Calculated properties

Task: estimate the TASK result for TlIn3H4Te4 [P1, triclinic].
Answer: calculated E_g (direct) 1.579 eV